Relaxed structures from a DFT study of these cases:
- a 2-atom Nb cluster on Mo(110)
- a single Nb adatom on Mo(110)
- a 3-atom Nb cluster on Mo(110)
- a 4-atom Nb cluster on Mo(110)
- a 5-atom Nb cluster on Mo(110)
- a 6-atom Nb cluster on Mo(110)

They can include metastable forms and reference structures, such as a clean host or a free molecule. Learned potentials proposed many of the starting structures, and made any amorphous part.

A slab (Mo96Nb3), relaxed in PBEsol with the first 48 atoms held:
99
Lattice="10.8412 -7.6659 0 7.2275 10.2212 0 0 0 25.0901" pbc="T T F"
Mo 7.227 -5.111 1.991
Mo 9.938 -5.111 1.991
Mo 3.614 -2.555 1.991
Mo 6.324 -2.555 1.991
Mo 9.034 -2.555 1.991
Mo 11.745 -2.555 1.991
Mo 0 0 1.991
Mo 2.71 0 1.991
Mo 5.42 0 1.991
Mo 8.13 0 1.991
Mo 10.841 0 1.991
Mo 13.552 0 1.991
Mo 1.807 2.555 1.991
Mo 4.517 2.555 1.991
Mo 7.227 2.555 1.991
Mo 9.937 2.555 1.991
Mo 12.649 2.555 1.991
Mo 15.359 2.555 1.991
Mo 3.614 5.111 1.991
Mo 6.324 5.111 1.991
Mo 9.035 5.111 1.991
Mo 11.745 5.111 1.991
Mo 5.42 7.666 1.991
Mo 8.13 7.666 1.991
Mo 9.034 -6.388 4.205
Mo 5.42 -3.833 4.205
Mo 8.13 -3.833 4.205
Mo 10.841 -3.833 4.205
Mo 1.807 -1.277 4.205
Mo 4.517 -1.277 4.205
Mo 7.227 -1.278 4.205
Mo 9.938 -1.278 4.205
Mo 12.649 -1.277 4.205
Mo 0.903 1.277 4.205
Mo 3.614 1.277 4.205
Mo 6.324 1.277 4.205
Mo 9.034 1.277 4.205
Mo 11.745 1.277 4.205
Mo 14.455 1.277 4.205
Mo 2.71 3.833 4.205
Mo 5.42 3.833 4.205
Mo 8.13 3.833 4.205
Mo 10.841 3.833 4.205
Mo 13.552 3.833 4.205
Mo 4.517 6.388 4.205
Mo 7.227 6.388 4.205
Mo 9.938 6.388 4.205
Mo 6.324 8.944 4.205
Mo 7.227 -5.112 6.424
Mo 9.934 -5.112 6.419
Mo 12.645 -5.108 6.423
Mo 9.034 -2.559 6.417
Mo 11.743 -2.554 6.416
Mo 14.451 -2.553 6.423
Mo 3.619 -2.541 6.391
Mo 6.336 -2.546 6.42
Mo 0.003 0.005 6.428
Mo 2.724 0.016 6.415
Mo 5.435 0.008 6.421
Mo 8.136 -0.003 6.425
Mo 10.844 0.001 6.417
Mo 13.552 0.004 6.419
Mo 7.225 2.539 6.421
Mo 9.933 2.541 6.42
Mo 4.507 2.563 6.436
Mo 12.649 2.556 6.424
Mo 15.356 2.557 6.421
Mo 6.313 5.092 6.415
Mo 9.022 5.1 6.391
Mo 11.752 5.105 6.416
Mo 5.417 7.661 6.428
Mo 8.122 7.672 6.401
Mo 10.838 -3.827 8.542
Mo 13.533 -3.82 8.545
Mo 9.945 -1.283 8.539
Mo 12.642 -1.277 8.543
Mo 3.582 1.28 8.543
Mo 6.334 1.271 8.52
Mo 5.407 3.862 8.543
Mo 9.966 6.368 8.549
Mo 11.715 -6.381 8.557
Mo 5.457 -3.84 8.603
Mo 8.132 -3.832 8.555
Mo 4.511 -1.273 8.57
Mo 7.243 -1.298 8.556
Mo 15.341 -1.252 8.557
Mo 9.059 1.27 8.556
Mo 11.744 1.276 8.555
Mo 14.456 1.281 8.561
Mo 17.125 1.306 8.583
Mo 8.125 3.837 8.57
Mo 10.86 3.801 8.603
Mo 13.568 3.821 8.567
Mo 16.259 3.831 8.561
Mo 7.229 6.389 8.638
Mo 9.035 8.941 8.638
Nb 9.167 5.146 10.564
Nb 10.853 7.527 10.564
Nb 8.142 7.657 10.627

A slab (Mo96Nb4), relaxed in r2SCAN+rVV10 with the first 48 atoms held:
100
Lattice="10.8887 -7.6995 0 7.2591 10.266 0 0 0 25.2" pbc="T T F"
Mo 7.259 -5.133 2
Mo 9.981 -5.133 2
Mo 3.63 -2.566 2
Mo 6.352 -2.566 2
Mo 9.074 -2.566 2
Mo 11.796 -2.566 2
Mo 0 0 2
Mo 2.722 0 2
Mo 5.444 0 2
Mo 8.166 0 2
Mo 10.889 0 2
Mo 13.611 0 2
Mo 1.815 2.566 2
Mo 4.537 2.566 2
Mo 7.259 2.566 2
Mo 9.981 2.566 2
Mo 12.704 2.566 2
Mo 15.426 2.566 2
Mo 3.63 5.133 2
Mo 6.352 5.133 2
Mo 9.074 5.133 2
Mo 11.796 5.133 2
Mo 5.444 7.7 2
Mo 8.166 7.7 2
Mo 9.074 -6.416 4.223
Mo 5.444 -3.85 4.223
Mo 8.166 -3.85 4.223
Mo 10.889 -3.85 4.223
Mo 1.815 -1.283 4.223
Mo 4.537 -1.283 4.223
Mo 7.259 -1.283 4.223
Mo 9.981 -1.283 4.223
Mo 12.704 -1.283 4.223
Mo 0.907 1.283 4.223
Mo 3.63 1.283 4.223
Mo 6.352 1.283 4.223
Mo 9.074 1.283 4.223
Mo 11.796 1.283 4.223
Mo 14.518 1.283 4.223
Mo 2.722 3.85 4.223
Mo 5.444 3.85 4.223
Mo 8.166 3.85 4.223
Mo 10.889 3.85 4.223
Mo 13.611 3.85 4.223
Mo 4.537 6.416 4.223
Mo 7.259 6.416 4.223
Mo 9.981 6.416 4.223
Mo 6.352 8.983 4.223
Mo 9.977 -5.139 6.438
Mo 3.63 -2.565 6.443
Mo 9.066 -2.561 6.439
Mo 11.8 -2.561 6.438
Mo 14.529 -2.546 6.449
Mo 5.444 0 6.438
Mo 10.904 0.017 6.449
Mo 18.132 2.549 6.449
Mo 1.822 2.561 6.439
Mo 7.258 2.565 6.443
Mo 15.416 2.552 6.45
Mo 9.074 5.133 6.444
Mo 14.507 5.113 6.449
Mo 6.342 -2.57 6.455
Mo 2.722 -0.011 6.455
Mo 8.167 0.011 6.455
Mo 13.621 0.014 6.45
Mo 4.547 2.57 6.455
Mo 9.978 2.571 6.455
Mo 12.694 2.573 6.469
Mo 6.357 5.131 6.455
Mo 11.791 5.135 6.455
Mo 5.454 7.693 6.469
Mo 8.17 7.695 6.455
Mo 9.076 -6.413 8.606
Mo 5.431 -3.829 8.599
Mo 10.889 -3.85 8.636
Mo 1.839 -1.29 8.599
Mo 4.54 -1.278 8.624
Mo 12.701 -1.286 8.606
Mo 7.182 -1.229 8.612
Mo 3.706 1.229 8.612
Mo 6.348 1.278 8.624
Mo 9.05 1.29 8.599
Mo 11.765 1.286 8.591
Mo 14.518 1.283 8.566
Mo 5.458 3.829 8.599
Mo 8.171 3.856 8.586
Mo 10.871 3.862 8.59
Mo 13.598 3.878 8.591
Mo 4.55 6.388 8.591
Mo 7.277 6.404 8.59
Mo 9.977 6.41 8.586
Mo 6.382 8.98 8.591
Mo 8.156 -3.832 8.682
Mo 9.961 -1.279 8.682
Mo 0.927 1.279 8.682
Mo 2.732 3.832 8.682
Nb 9.989 -5.124 10.698
Nb 11.789 -2.576 10.698
Nb 9.05 -2.548 10.674
Nb 1.839 2.548 10.673

A slab (Mo96Nb4), relaxed in r2SCAN+rVV10 with the first 48 atoms held:
100
Lattice="10.8887 -7.6995 0 7.2591 10.266 0 0 0 25.2" pbc="T T F"
Mo 7.259 -5.133 2
Mo 9.981 -5.133 2
Mo 3.63 -2.566 2
Mo 6.352 -2.566 2
Mo 9.074 -2.566 2
Mo 11.796 -2.566 2
Mo 0 0 2
Mo 2.722 0 2
Mo 5.444 0 2
Mo 8.166 0 2
Mo 10.889 0 2
Mo 13.611 0 2
Mo 1.815 2.566 2
Mo 4.537 2.566 2
Mo 7.259 2.566 2
Mo 9.981 2.566 2
Mo 12.704 2.566 2
Mo 15.426 2.566 2
Mo 3.63 5.133 2
Mo 6.352 5.133 2
Mo 9.074 5.133 2
Mo 11.796 5.133 2
Mo 5.444 7.7 2
Mo 8.166 7.7 2
Mo 9.074 -6.416 4.223
Mo 5.444 -3.85 4.223
Mo 8.166 -3.85 4.223
Mo 10.889 -3.85 4.223
Mo 1.815 -1.283 4.223
Mo 4.537 -1.283 4.223
Mo 7.259 -1.283 4.223
Mo 9.981 -1.283 4.223
Mo 12.704 -1.283 4.223
Mo 0.907 1.283 4.223
Mo 3.63 1.283 4.223
Mo 6.352 1.283 4.223
Mo 9.074 1.283 4.223
Mo 11.796 1.283 4.223
Mo 14.518 1.283 4.223
Mo 2.722 3.85 4.223
Mo 5.444 3.85 4.223
Mo 8.166 3.85 4.223
Mo 10.889 3.85 4.223
Mo 13.611 3.85 4.223
Mo 4.537 6.416 4.223
Mo 7.259 6.416 4.223
Mo 9.981 6.416 4.223
Mo 6.352 8.983 4.223
Mo 9.977 -5.151 6.426
Mo 9.069 -2.563 6.446
Mo 11.812 -2.557 6.426
Mo 1.817 2.565 6.418
Mo 3.648 5.158 6.436
Mo 7.241 10.24 6.436
Mo 3.632 -2.567 6.455
Mo 6.353 -2.568 6.455
Mo 2.71 -0.01 6.45
Mo 5.446 -0.001 6.456
Mo 8.168 0 6.455
Mo 10.886 0.01 6.457
Mo 13.61 0.014 6.456
Mo 4.542 2.581 6.45
Mo 7.26 2.564 6.455
Mo 9.98 2.565 6.45
Mo 12.698 2.571 6.455
Mo 15.412 2.562 6.456
Mo 6.357 5.133 6.459
Mo 9.072 5.134 6.45
Mo 11.797 5.135 6.45
Mo 14.508 5.132 6.457
Mo 5.449 7.696 6.475
Mo 8.168 7.694 6.459
Mo 5.444 -3.843 8.595
Mo 8.164 -3.835 8.633
Mo 10.876 -3.841 8.601
Mo 1.85 -1.285 8.617
Mo 4.548 -1.285 8.619
Mo 7.273 -1.293 8.596
Mo 9.967 -1.285 8.634
Mo 12.688 -1.262 8.591
Mo 3.682 1.246 8.618
Mo 6.357 1.274 8.619
Mo 9.068 1.281 8.595
Mo 11.781 1.287 8.61
Mo 14.507 1.292 8.583
Mo 5.458 3.817 8.617
Mo 8.171 3.851 8.589
Mo 10.887 3.851 8.582
Mo 13.602 3.863 8.61
Mo 16.308 3.857 8.591
Mo 4.531 6.396 8.59
Mo 7.272 6.408 8.592
Mo 9.982 6.412 8.589
Mo 6.369 8.995 8.59
Mo 0.907 1.258 8.659
Mo 2.746 3.859 8.66
Nb 10.287 -5.293 10.707
Nb 12.048 -2.802 10.707
Nb 2.383 2.165 10.729
Nb 11.841 -4.525 12.385

A slab (Mo96Nb4), relaxed in RPBE with the first 48 atoms held:
100
Lattice="10.9981 -7.7769 0 7.3321 10.3691 0 0 0 25.4533" pbc="T T F"
Mo 7.332 -5.185 2.02
Mo 10.081 -5.185 2.02
Mo 3.667 -2.592 2.02
Mo 6.416 -2.592 2.02
Mo 9.165 -2.592 2.02
Mo 11.915 -2.592 2.02
Mo 0 0 2.02
Mo 2.749 0 2.02
Mo 5.499 0 2.02
Mo 8.248 0 2.02
Mo 10.998 0 2.02
Mo 13.748 0 2.02
Mo 1.833 2.592 2.02
Mo 4.583 2.592 2.02
Mo 7.332 2.592 2.02
Mo 10.081 2.592 2.02
Mo 12.832 2.592 2.02
Mo 15.581 2.592 2.02
Mo 3.667 5.185 2.02
Mo 6.416 5.185 2.02
Mo 9.165 5.185 2.02
Mo 11.915 5.185 2.02
Mo 5.499 7.777 2.02
Mo 8.248 7.777 2.02
Mo 9.165 -6.481 4.265
Mo 5.499 -3.889 4.265
Mo 8.248 -3.889 4.265
Mo 10.998 -3.889 4.265
Mo 1.833 -1.296 4.265
Mo 4.583 -1.296 4.265
Mo 7.332 -1.296 4.265
Mo 10.081 -1.296 4.265
Mo 12.832 -1.296 4.265
Mo 0.916 1.296 4.265
Mo 3.667 1.296 4.265
Mo 6.416 1.296 4.265
Mo 9.165 1.296 4.265
Mo 11.915 1.296 4.265
Mo 14.664 1.296 4.265
Mo 2.749 3.889 4.265
Mo 5.499 3.889 4.265
Mo 8.248 3.889 4.265
Mo 10.998 3.889 4.265
Mo 13.748 3.889 4.265
Mo 4.583 6.48 4.265
Mo 7.332 6.48 4.265
Mo 10.081 6.48 4.265
Mo 6.416 9.073 4.265
Mo 10.077 -5.191 6.501
Mo 3.668 -2.589 6.509
Mo 6.409 -2.598 6.522
Mo 9.16 -2.589 6.507
Mo 11.919 -2.586 6.501
Mo 14.673 -2.569 6.511
Mo 2.746 -0.008 6.522
Mo 5.499 0 6.506
Mo 8.252 0.008 6.522
Mo 11.018 0.016 6.511
Mo 13.759 0.016 6.512
Mo 1.838 2.589 6.507
Mo 4.589 2.598 6.522
Mo 7.33 2.589 6.509
Mo 10.077 2.596 6.519
Mo 12.82 2.6 6.532
Mo 15.569 2.576 6.512
Mo 18.311 2.576 6.511
Mo 6.42 5.181 6.52
Mo 9.165 5.185 6.509
Mo 11.91 5.188 6.519
Mo 14.656 5.161 6.511
Mo 5.51 7.769 6.532
Mo 8.253 7.773 6.519
Mo 14.664 1.296 8.635
Mo 9.171 -6.472 8.693
Mo 5.489 -3.873 8.675
Mo 10.998 -3.889 8.729
Mo 1.85 -1.301 8.675
Mo 4.585 -1.292 8.699
Mo 12.825 -1.306 8.694
Mo 7.259 -1.245 8.692
Mo 3.739 1.245 8.692
Mo 6.413 1.292 8.699
Mo 9.148 1.301 8.675
Mo 11.882 1.296 8.663
Mo 5.509 3.874 8.675
Mo 8.255 3.898 8.665
Mo 10.977 3.903 8.668
Mo 13.737 3.919 8.663
Mo 4.593 6.45 8.663
Mo 7.353 6.466 8.668
Mo 10.075 6.471 8.665
Mo 6.448 9.073 8.663
Mo 8.241 -3.871 8.77
Mo 10.063 -1.295 8.77
Mo 0.936 1.295 8.771
Mo 2.757 3.871 8.771
Nb 10.098 -5.162 10.812
Nb 9.144 -2.577 10.784
Nb 11.897 -2.616 10.812
Nb 1.853 2.577 10.785

A slab (Mo96Nb4), relaxed in PBEsol with the first 48 atoms held:
100
Lattice="10.8412 -7.6659 0 7.2275 10.2212 0 0 0 25.0901" pbc="T T F"
Mo 7.227 -5.111 1.991
Mo 9.938 -5.111 1.991
Mo 3.614 -2.555 1.991
Mo 6.324 -2.555 1.991
Mo 9.034 -2.555 1.991
Mo 11.745 -2.555 1.991
Mo 0 0 1.991
Mo 2.71 0 1.991
Mo 5.42 0 1.991
Mo 8.13 0 1.991
Mo 10.841 0 1.991
Mo 13.552 0 1.991
Mo 1.807 2.555 1.991
Mo 4.517 2.555 1.991
Mo 7.227 2.555 1.991
Mo 9.937 2.555 1.991
Mo 12.649 2.555 1.991
Mo 15.359 2.555 1.991
Mo 3.614 5.111 1.991
Mo 6.324 5.111 1.991
Mo 9.035 5.111 1.991
Mo 11.745 5.111 1.991
Mo 5.42 7.666 1.991
Mo 8.13 7.666 1.991
Mo 9.034 -6.388 4.205
Mo 5.42 -3.833 4.205
Mo 8.13 -3.833 4.205
Mo 10.841 -3.833 4.205
Mo 1.807 -1.277 4.205
Mo 4.517 -1.277 4.205
Mo 7.227 -1.278 4.205
Mo 9.938 -1.278 4.205
Mo 12.649 -1.277 4.205
Mo 0.903 1.277 4.205
Mo 3.614 1.277 4.205
Mo 6.324 1.277 4.205
Mo 9.034 1.277 4.205
Mo 11.745 1.277 4.205
Mo 14.455 1.277 4.205
Mo 2.71 3.833 4.205
Mo 5.42 3.833 4.205
Mo 8.13 3.833 4.205
Mo 10.841 3.833 4.205
Mo 13.552 3.833 4.205
Mo 4.517 6.388 4.205
Mo 7.227 6.388 4.205
Mo 9.938 6.388 4.205
Mo 6.324 8.944 4.205
Mo 9.935 -5.114 6.404
Mo 3.617 -2.55 6.412
Mo 6.317 -2.558 6.424
Mo 11.747 -2.552 6.404
Mo 9.025 -2.549 6.409
Mo 14.461 -2.539 6.418
Mo 2.71 -0.007 6.424
Mo 5.421 0 6.411
Mo 8.131 0.007 6.424
Mo 10.854 0.011 6.418
Mo 13.56 0.012 6.421
Mo 1.816 2.549 6.409
Mo 15.35 2.543 6.421
Mo 18.056 2.544 6.418
Mo 4.524 2.558 6.424
Mo 7.224 2.55 6.412
Mo 9.933 2.557 6.423
Mo 12.638 2.562 6.436
Mo 6.327 5.107 6.423
Mo 9.034 5.111 6.413
Mo 11.741 5.115 6.423
Mo 14.449 5.095 6.418
Mo 5.431 7.659 6.436
Mo 8.136 7.664 6.423
Mo 11.714 1.285 8.545
Mo 14.455 1.278 8.52
Mo 8.139 3.844 8.541
Mo 10.825 3.844 8.548
Mo 13.534 3.859 8.545
Mo 4.534 6.363 8.545
Mo 7.244 6.377 8.548
Mo 9.93 6.377 8.541
Mo 6.354 8.936 8.545
Mo 9.036 -6.386 8.568
Mo 5.406 -3.819 8.554
Mo 8.118 -3.818 8.635
Mo 10.841 -3.833 8.581
Mo 1.825 -1.287 8.554
Mo 4.515 -1.28 8.576
Mo 9.92 -1.27 8.635
Mo 12.647 -1.28 8.568
Mo 7.154 -1.226 8.571
Mo 3.687 1.226 8.571
Mo 0.922 1.27 8.635
Mo 6.326 1.28 8.576
Mo 9.017 1.287 8.554
Mo 2.723 3.818 8.635
Mo 5.435 3.82 8.554
Nb 9.954 -5.089 10.644
Nb 11.729 -2.577 10.644
Nb 9.027 -2.549 10.62
Nb 1.815 2.549 10.62

A slab (Mo96Nb4), relaxed in RPBE with the first 48 atoms held:
100
Lattice="10.9981 -7.7769 0 7.3321 10.3691 0 0 0 25.4533" pbc="T T F"
Mo 7.332 -5.185 2.02
Mo 10.081 -5.185 2.02
Mo 3.667 -2.592 2.02
Mo 6.416 -2.592 2.02
Mo 9.165 -2.592 2.02
Mo 11.915 -2.592 2.02
Mo 0 0 2.02
Mo 2.749 0 2.02
Mo 5.499 0 2.02
Mo 8.248 0 2.02
Mo 10.998 0 2.02
Mo 13.748 0 2.02
Mo 1.833 2.592 2.02
Mo 4.583 2.592 2.02
Mo 7.332 2.592 2.02
Mo 10.081 2.592 2.02
Mo 12.832 2.592 2.02
Mo 15.581 2.592 2.02
Mo 3.667 5.185 2.02
Mo 6.416 5.185 2.02
Mo 9.165 5.185 2.02
Mo 11.915 5.185 2.02
Mo 5.499 7.777 2.02
Mo 8.248 7.777 2.02
Mo 9.165 -6.481 4.265
Mo 5.499 -3.889 4.265
Mo 8.248 -3.889 4.265
Mo 10.998 -3.889 4.265
Mo 1.833 -1.296 4.265
Mo 4.583 -1.296 4.265
Mo 7.332 -1.296 4.265
Mo 10.081 -1.296 4.265
Mo 12.832 -1.296 4.265
Mo 0.916 1.296 4.265
Mo 3.667 1.296 4.265
Mo 6.416 1.296 4.265
Mo 9.165 1.296 4.265
Mo 11.915 1.296 4.265
Mo 14.664 1.296 4.265
Mo 2.749 3.889 4.265
Mo 5.499 3.889 4.265
Mo 8.248 3.889 4.265
Mo 10.998 3.889 4.265
Mo 13.748 3.889 4.265
Mo 4.583 6.48 4.265
Mo 7.332 6.48 4.265
Mo 10.081 6.48 4.265
Mo 6.416 9.073 4.265
Mo 10.079 -5.204 6.49
Mo 3.669 -2.591 6.521
Mo 6.418 -2.594 6.52
Mo 9.162 -2.591 6.512
Mo 11.932 -2.584 6.49
Mo 2.735 -0.008 6.516
Mo 5.499 0 6.521
Mo 8.251 -0.002 6.52
Mo 10.996 0.01 6.522
Mo 13.748 0.014 6.52
Mo 1.833 2.592 6.488
Mo 4.585 2.609 6.516
Mo 7.331 2.589 6.521
Mo 10.08 2.59 6.516
Mo 12.826 2.596 6.519
Mo 15.567 2.588 6.52
Mo 3.684 5.209 6.5
Mo 6.42 5.185 6.523
Mo 9.163 5.186 6.517
Mo 11.916 5.187 6.516
Mo 14.654 5.183 6.522
Mo 5.505 7.773 6.538
Mo 8.25 7.773 6.523
Mo 7.315 10.344 6.5
Mo 5.502 -3.882 8.672
Mo 8.245 -3.878 8.714
Mo 10.983 -3.878 8.694
Mo 1.865 -1.296 8.695
Mo 4.593 -1.297 8.694
Mo 7.345 -1.305 8.675
Mo 10.07 -1.296 8.714
Mo 12.817 -1.278 8.668
Mo 3.714 1.262 8.698
Mo 6.42 1.287 8.694
Mo 9.161 1.291 8.672
Mo 11.898 1.3 8.686
Mo 14.653 1.303 8.655
Mo 5.509 3.857 8.695
Mo 8.25 3.891 8.665
Mo 10.998 3.888 8.659
Mo 13.738 3.903 8.686
Mo 16.475 3.896 8.668
Mo 4.577 6.457 8.665
Mo 7.343 6.473 8.669
Mo 10.079 6.479 8.665
Mo 6.436 9.085 8.665
Mo 0.916 1.273 8.755
Mo 2.772 3.897 8.755
Nb 10.393 -5.337 10.818
Nb 12.162 -2.835 10.818
Nb 2.399 2.193 10.861
Nb 11.972 -4.576 12.549

A slab (Mo96Nb4), relaxed in PBEsol with the first 48 atoms held:
100
Lattice="10.8412 -7.6659 0 7.2275 10.2212 0 0 0 25.0901" pbc="T T F"
Mo 7.227 -5.111 1.991
Mo 9.938 -5.111 1.991
Mo 3.614 -2.555 1.991
Mo 6.324 -2.555 1.991
Mo 9.034 -2.555 1.991
Mo 11.745 -2.555 1.991
Mo 0 0 1.991
Mo 2.71 0 1.991
Mo 5.42 0 1.991
Mo 8.13 0 1.991
Mo 10.841 0 1.991
Mo 13.552 0 1.991
Mo 1.807 2.555 1.991
Mo 4.517 2.555 1.991
Mo 7.227 2.555 1.991
Mo 9.937 2.555 1.991
Mo 12.649 2.555 1.991
Mo 15.359 2.555 1.991
Mo 3.614 5.111 1.991
Mo 6.324 5.111 1.991
Mo 9.035 5.111 1.991
Mo 11.745 5.111 1.991
Mo 5.42 7.666 1.991
Mo 8.13 7.666 1.991
Mo 9.034 -6.388 4.205
Mo 5.42 -3.833 4.205
Mo 8.13 -3.833 4.205
Mo 10.841 -3.833 4.205
Mo 1.807 -1.277 4.205
Mo 4.517 -1.277 4.205
Mo 7.227 -1.278 4.205
Mo 9.938 -1.278 4.205
Mo 12.649 -1.277 4.205
Mo 0.903 1.277 4.205
Mo 3.614 1.277 4.205
Mo 6.324 1.277 4.205
Mo 9.034 1.277 4.205
Mo 11.745 1.277 4.205
Mo 14.455 1.277 4.205
Mo 2.71 3.833 4.205
Mo 5.42 3.833 4.205
Mo 8.13 3.833 4.205
Mo 10.841 3.833 4.205
Mo 13.552 3.833 4.205
Mo 4.517 6.388 4.205
Mo 7.227 6.388 4.205
Mo 9.938 6.388 4.205
Mo 6.324 8.944 4.205
Mo 9.935 -5.128 6.395
Mo 3.617 -2.553 6.424
Mo 6.326 -2.557 6.423
Mo 9.029 -2.551 6.414
Mo 11.76 -2.547 6.395
Mo 2.698 -0.008 6.419
Mo 5.422 -0.001 6.423
Mo 8.133 -0.001 6.423
Mo 10.838 0.01 6.426
Mo 13.551 0.013 6.423
Mo 1.809 2.554 6.39
Mo 4.521 2.57 6.419
Mo 7.227 2.551 6.424
Mo 9.936 2.554 6.418
Mo 12.643 2.559 6.423
Mo 15.346 2.552 6.423
Mo 3.63 5.133 6.405
Mo 6.328 5.11 6.427
Mo 9.032 5.112 6.419
Mo 11.745 5.113 6.419
Mo 14.445 5.11 6.426
Mo 5.426 7.662 6.442
Mo 8.133 7.662 6.427
Mo 7.212 10.198 6.405
Mo 10.824 -3.821 8.549
Mo 12.632 -1.255 8.548
Mo 14.444 1.285 8.534
Mo 8.134 3.836 8.543
Mo 10.841 3.833 8.536
Mo 16.235 3.841 8.547
Mo 4.514 6.366 8.544
Mo 7.237 6.382 8.547
Mo 9.936 6.384 8.543
Mo 6.344 8.954 8.544
Mo 5.419 -3.828 8.55
Mo 8.125 -3.821 8.591
Mo 1.84 -1.281 8.573
Mo 4.528 -1.283 8.572
Mo 7.239 -1.286 8.551
Mo 9.924 -1.276 8.591
Mo 3.667 1.24 8.574
Mo 0.904 1.251 8.62
Mo 6.332 1.269 8.572
Mo 9.029 1.277 8.55
Mo 11.728 1.283 8.564
Mo 2.735 3.841 8.62
Mo 5.435 3.803 8.573
Mo 13.541 3.846 8.564
Nb 10.239 -5.258 10.643
Nb 11.984 -2.79 10.643
Nb 2.364 2.162 10.682
Nb 11.781 -4.497 12.329

A slab (Mo96Nb5), relaxed in r2SCAN+rVV10 with the first 48 atoms held:
101
Lattice="10.8887 -7.6995 0 7.2591 10.266 0 0 0 25.2" pbc="T T F"
Mo 7.259 -5.133 2
Mo 9.981 -5.133 2
Mo 3.63 -2.566 2
Mo 6.352 -2.566 2
Mo 9.074 -2.566 2
Mo 11.796 -2.566 2
Mo 0 0 2
Mo 2.722 0 2
Mo 5.444 0 2
Mo 8.166 0 2
Mo 10.889 0 2
Mo 13.611 0 2
Mo 1.815 2.566 2
Mo 4.537 2.566 2
Mo 7.259 2.566 2
Mo 9.981 2.566 2
Mo 12.704 2.566 2
Mo 15.426 2.566 2
Mo 3.63 5.133 2
Mo 6.352 5.133 2
Mo 9.074 5.133 2
Mo 11.796 5.133 2
Mo 5.444 7.7 2
Mo 8.166 7.7 2
Mo 9.074 -6.416 4.223
Mo 5.444 -3.85 4.223
Mo 8.166 -3.85 4.223
Mo 10.889 -3.85 4.223
Mo 1.815 -1.283 4.223
Mo 4.537 -1.283 4.223
Mo 7.259 -1.283 4.223
Mo 9.981 -1.283 4.223
Mo 12.704 -1.283 4.223
Mo 0.907 1.283 4.223
Mo 3.63 1.283 4.223
Mo 6.352 1.283 4.223
Mo 9.074 1.283 4.223
Mo 11.796 1.283 4.223
Mo 14.518 1.283 4.223
Mo 2.722 3.85 4.223
Mo 5.444 3.85 4.223
Mo 8.166 3.85 4.223
Mo 10.889 3.85 4.223
Mo 13.611 3.85 4.223
Mo 4.537 6.416 4.223
Mo 7.259 6.416 4.223
Mo 9.981 6.416 4.223
Mo 6.352 8.983 4.223
Mo 7.264 -5.127 6.435
Mo 6.366 -2.547 6.444
Mo 2.722 -0.001 6.444
Mo 13.602 -0.006 6.426
Mo 4.537 2.567 6.446
Mo 12.693 2.566 6.432
Mo 15.443 2.581 6.416
Mo 3.624 5.119 6.449
Mo 11.788 5.132 6.443
Mo 5.455 7.697 6.447
Mo 8.168 7.697 6.444
Mo 9.994 -5.118 6.46
Mo 3.629 -2.561 6.455
Mo 9.079 -2.55 6.455
Mo 11.797 -2.589 6.453
Mo 0.015 0.004 6.455
Mo 5.44 0.005 6.454
Mo 8.156 0.009 6.468
Mo 10.877 -0.021 6.451
Mo 9.973 2.545 6.452
Mo 1.82 2.562 6.455
Mo 7.255 2.567 6.454
Mo 6.347 5.136 6.455
Mo 9.062 5.128 6.458
Mo 8.155 -3.858 8.599
Mo 10.915 -3.862 8.583
Mo 1.823 -1.283 8.614
Mo 4.511 -1.284 8.6
Mo 7.216 -1.278 8.592
Mo 9.96 -1.28 8.577
Mo 12.705 -1.278 8.607
Mo 0.916 1.263 8.608
Mo 3.639 1.287 8.584
Mo 6.329 1.293 8.596
Mo 9.053 1.318 8.597
Mo 14.564 1.299 8.609
Mo 2.756 3.843 8.604
Mo 13.614 3.843 8.642
Mo 5.445 3.853 8.598
Mo 8.154 3.862 8.605
Mo 7.258 6.412 8.629
Mo 9.916 6.448 8.623
Mo 6.425 8.938 8.628
Mo 9.108 -6.429 8.658
Mo 11.794 1.263 8.666
Mo 10.871 3.858 8.674
Mo 4.528 6.405 8.67
Mo 12.687 6.419 8.681
Nb 13.763 -0.031 10.601
Nb 7.267 -5.118 10.688
Nb 15.465 2.486 10.696
Nb 11.8 5.163 10.673
Nb 12.716 2.576 10.764
